Computed values

r2SCAN+SOC gives a Se dopant on a Te site (4-fold site) in ZrTiTe3 in No. 2 (1 in 18) a near-Fermi-level density of states (DOS, window half-width ≈ 0.4 eV) of 0.637 states/eV per atom.
hybrid DFT (HSE06) predicts that neutral antisite Zn on the Au sublattice in Au2Cu3Zn3 in No. 47 (32-atom cell) has a near-Fermi-level density of states (DOS, window half-width ≈ 0.4 eV) of 0.219 states/eV per atom.
hybrid DFT (HSE06) predicts that a neutral Mo-on-Ta antisite (site 3 of 3) in Ta5Mo3 in P4/mmm (32-atom cell) has a near-Fermi-level density of states (DOS, window half-width ≈ 0.4 eV) of 0.751 states/eV per atom.
DFT (PBEsol) predicts that Cd substituting for Mg in Mg3Co4Si4 in I-43m (1 in 12) has a near-Fermi-level density of states (DOS, window half-width ≈ 0.4 eV) of 0.418 states/eV per atom.